DFT results

LDA gives Y-substituted AlN in the layered hexagonal phase, kept flat, with Y at 16.7% cation-site occupancy (stress-free, one quasi-random Al40Y8N48 cell) (remark: not checked against measurements) an energy relative to the wurtzite phase of 192.0 meV per formula unit.

LAK on r2SCAN geometries gives a Ga atom (bonded to 4 O at 1.83 to 1.84 Å) in amorphous InGaZnO4 (defect-free, quenched sample 6) (remark: such values missed their lab check; a learned potential made the glass) a quadrupole coupling C_Q of ⁷¹Ga of 9.5 MHz.

PBE0-D3(BJ) gives the gas-phase reaction AlI3 + H2O → AlI2(OH) + HI a magnitude of the transition state's imaginary frequency of 257 cm-1, a O-H distance in the transition state (breaking bond) of 1.749 Å, a Al-I distance in the transition state (breaking bond) of 2.914 Å, a I-H distance in the transition state (forming bond) of 1.673 Å and a Al-O distance in the transition state (forming bond) of 1.734 Å.

LC-ωPBE-D3(BJ)/SMD//B3LYP-D4 gives the aqueous reaction Si(NH2)(NHSiH3)3 + H3PO4 → SiH3(NH2) + Si(NH2)(NHSiH3)2(OP(O)(OH)2) (undissociated molecules at 1 mol/L in pure water, no explicit solvent) (remark: checked against only a few measurements) a Gibbs energy of reaction at 25 °C of -60.6 kJ/mol.

PBEsol ΔSCF on r2SCAN geometries predicts that the complex formed by a Sn substitutional on Hf and a Si substitutional on Hf in monoclinic HfO2 (P21/c, No. 14) (charge 0, atom: Sn with 6 O at 2.00 to 2.12 Å, part of the defect) (remark: such values missed their lab check, which had only other elements) has a core-level Sn 3d binding-energy shift (relative to Sn on Hf's site at charge 0) of 0.05 eV.

optB86b-vdW on r2SCAN geometries gives W diffusion via vacancies in hexagonal NbN (P-6m2, No. 187) (on Nb's site, paired with a vacancy of Nb) (remark: the same calculation in r2SCAN missed its lab check) an activation energy of diffusion at a fixed vacancy concentration of 3.12 eV.

harmonic transition-state theory on optB88-vdW//rev-vdW-DF2 gives the dissociation step c-CH(O)CHCHCHCH(ad) → c-C5H5(ad) + O(ad) on ruthenium (10-11) (remark: the same calculation in rev-vdW-DF2 missed its lab check on barriers) a log10 of the forward rate constant in s⁻¹ (200 °C) of 7.7, a log10 of the forward rate constant in s⁻¹ (300 °C) of 8.7, a log10 of the forward rate constant in s⁻¹ (400 °C) of 9.4 and a log10 of the backward rate constant in s⁻¹ (300 °C, per site at unit coverages) of -2.5.

transition-state theory on r2SCAN+rVV10 gives an adsorbed Al monomer at a type-B step (triangular microfacet) on Cu(111) (remark: this method missed its lab check on barriers; the adatom is metastable, as it's lower once it enters or rearranges the surface; only a scale, as the barrier is under 3 kT) a rate per path of hopping on the terrace (25 °C) of 5.1e+11 s⁻¹, a rate per path of hopping on the terrace (100 °C) of 7.1e+11 s⁻¹, a rate per path of hopping on the terrace (250 °C) of 1e+12 s⁻¹ and a rate per path of hopping on the terrace (400 °C) of 1.3e+12 s⁻¹.

B3LYP-D4/C-PCM predicts that the second intermediate in the aqueous cleavage of the Si-O bond of SiF3-OSi(OH)3 (a cluster model of SiO2) by HF with H3O⁺ (3 further explicit waters, etchant at 1 mol/L, its parts already together, associative path; at this point: adduct) has a Si-O distance (bond to the leaving group) of 1.777 Å.

PBE0-D3(BJ)//ωB97X-D3(BJ) gives gaseous MoO(NH2)⁻ (triplet, anion of: amidooxomolybdenum) an electronic energy of the quintet relative to the triplet of 0.06 eV.

scalar-relativistic ωB97M-V gives a neutral O atom interacting with a neutral Tc atom in vacuum (lowest electronic state found, relative to the separate atoms) (remark: not checked against measurements) an interaction energy (1 Å apart) of 32.20 eV, an interaction energy (1.1 Å apart) of 15.64 eV, an interaction energy (1.2 Å apart) of 5.931 eV, an interaction energy (1.3 Å apart) of 0.333 eV, an interaction energy (1.4 Å apart) of -2.656 eV and an interaction energy (1.5 Å apart) of -3.972 eV.

binary-encounter-Bethe (BEB) theory on Hartree-Fock orbitals with an ωB97M-V threshold predicts that gaseous ZnMe(NEt2) (name: (diethylamido)(methyl)zinc) (remark: not checked against measurements) has a peak total electron-impact ionization cross section of 18.9 Å² and an electron energy at the peak of the ionization cross section of 77 eV.

HSE06-D3(BJ)//r2SCAN+rVV10 with a ωB97M-V cluster correction predicts that the etch step Cl2(g) → Cl (held as an anion, near the surface but with no covalent bond to it) + Cl (on the site's own Si and its neighbour Si), with the surface's Si-Si (the named bond) parted (the first reaction of Cl2 near the Si-Si dimer bond of (*Ge)(*Si)(*SiCl)SiCl; Ge in place of one of the site's Si neighbours) on (2×1)-reconstructed Si(100) carrying one Cl on every dimer atom (1.18 nm² cell) (remark: not checked against measurements) has an adsorption energy before reaction (negative if bound) of -0.18 eV and a reaction energy (from the separated reactants to the product) of 0.09 eV.

PBEsol ΔSCF on r2SCAN+rVV10 geometries gives an N atom (in H4NSi3; bonded to 3 Si, and to Ir of the surface) of reacted trisilylamine (split into H4NSi3 (on Ir and O) and 5 × H (on Ir)) on Ir(111) with one fcc-bound O atom per four top-layer Ir atoms (2×2 periodicity) (coverage 0.98 per nm²) (remark: its lab check passed, but had no case like this; other products may be lower) a core-level N 1s binding energy (from the Fermi level, calibrated to one measured line) of 397.60 eV.

PBEsol ΔSCF on r2SCAN+rVV10 geometries predicts that an N atom (in C4H13N2Si; bonded to 2 C and Si; one of 2 alike) of the adsorbed product of the step N-H* + SiH(NMe2)3 → N-SiH(NMe2)2* + HNMe2 on β-Si3N4(0001) slab terminated by 6.0 NH2 and 6.0 NH per square nanometer of surface (coverage 0.67 per nm²) (remark: not checked against measurements; the product may have lower forms) has a core-level N 1s binding-energy shift (relative to N bonded to 2 C and Si in gaseous SiH(NMe2)3) of -1.14 eV.

r2SCAN+rVV10 predicts that the reaction Si-N + H2 → Si-H + H-N of one molecule with one Si-N bond in a-SiN:H with 20 at.% H (Si44N62H26 model) (at one 1.88 Å bond picked for a low transition state, with the attacked Si bonded to 4 N, and the leaving N to 3 Si at angles of 119° and 129° to the bond, before the molecule comes) (remark: the glass is a bond-switching model) has a Bader charge of the attacked Si of 3.06 e and a Bader charge of the leaving N of -2.29 e.

CCSD(T)//PBE0-D3(BJ) gives the gas-phase reaction InMe2(dmp) + H2O → InMe(OH)(dmp) + CH4 (dmp: 3-dimethylaminopropyl) (remark: not checked against measurements; the barrier from the reactants' complex may be much higher) an activation enthalpy at 298 K (one step, from separated reactants) of 71.1 kJ/mol.

scalar-relativistic r2SCAN gives a neutral F atom interacting with a neutral Ni atom in vacuum (lowest electronic state found, spin-unrestricted) a net number of unpaired spins (0.125 Å apart) of 1, a net number of unpaired spins (0.15 Å apart) of 1, a net number of unpaired spins (0.2 Å apart) of 1, a net number of unpaired spins (0.25 Å apart) of 1, a net number of unpaired spins (0.3 Å apart) of 1 and a net number of unpaired spins (0.35 Å apart) of 1.

LAK on r2SCAN geometries predicts that an In atom (with a share of the trapped electrons; neighbours O at 2.17, 2.17, 2.18 and 2.40 Å; nearest metal Zn at 2.75 Å; 1.66 Å from the defect) at an O vacancy (charge 0; the missing O was bonded to 2 In and 2 Zn; nearest metals In at 1.7 Å, Zn at 2.1 Å, In at 2.2 Å, Zn at 2.6 Å and Ga at 3.2 Å) in amorphous 3:1:1 indium-gallium-zinc oxide (remark: such values missed their lab check, which had only other elements; a learned potential made the glass) has a quadrupole coupling C_Q of ¹¹⁵In of 198 MHz and a field-gradient asymmetry η of 0.39.

LDA gives a MgO/BeO superlattice (rock salt, (001) orientation) (4 and 2 cation planes in turn, stress-free, space group Pmn21, pseudocubic axes a ≤ b) (remark: not checked against measurements; the rock-salt cell is probably only metastable) a lattice constant a of 4.213 Å, a lattice constant b of 4.213 Å, a lattice constant c of 3.755 Å, a volume per formula unit of 16.65 Å³ and a largest deviation of a cell angle from 90° of 2.1 degrees.

CCSD(T)//ωB97X-D3(BJ) gives the gas-phase reaction MoOF4 + SiH(NH2)3 → MoH(O)F3 + SiF(NH2)3 (second reactant: a molecular model of a hydride on nitride; surface modeled: silicon nitride) (remark: not checked against measurements; another of the model's groups binds in the highest saddle, which may lie too low; its basis overbinds saddles with such heavy atoms, so the barrier is probably too low) an activation enthalpy at 298 K (from separated reactants, singlet path) of 12.6 kJ/mol.

LDA gives wurtzite Al0.75Sc0.25N with Zr on 18.8% of the cation sites and compensating vacancies on 6.25% of the cation sites (stress-free, one quasi-random Al24Sc12Zr9N48 cell, single domain) (remark: the same calculation in r2SCAN+rVV10 missed its lab check) a piezoelectric constant d33 of 63.9 pm/V, a piezoelectric constant d31 of -22.5 pm/V, a piezoelectric constant d15 of -0.7 pm/V and a piezoelectric constant d33,f of a clamped film (along c) of 24.93 pm/V.

harmonic transition-state theory on rev-vdW-DF2 predicts that the elementary step CH2CH* → CH2* + CH* on the Ru/Si-terminated (110) surface of RuSi in the CsCl structure type (remark: this method missed its lab check on barriers) has a log10 of the forward rate constant in s⁻¹ (200 °C) of -3.2, a log10 of the forward rate constant in s⁻¹ (300 °C) of -0.4, a log10 of the forward rate constant in s⁻¹ (400 °C) of 1.6 and a log10 of the backward rate constant in s⁻¹ (300 °C, per site at unit coverages) of 6.7.

LDA on r2SCAN+rVV10 geometries gives an isolated slab with 5 metal-atom layers built from bulk ferroelectric Pca21 ZrO2 in the (111) orientation (polar axis c, 1×2 cell, with 1 × (O²⁻ added on the positive face and O²⁻ taken off on the negative face) per 92 Å² cell) (remark: not checked against measurements) a surface energy (mean of both faces) of 1.46 J/m², an energy relative to the bulk monoclinic (P21/c) phase of 457.0 meV per cation, an energy of the crystal that it was cut from relative to the bulk monoclinic (P21/c) phase of 40.1 meV per cation, an energy change from the bare film (per pair of charges put on the faces, negative if favorable) of -0.848 eV and a vacuum level at the polarization's positive face minus that at its negative face of 0.25 eV.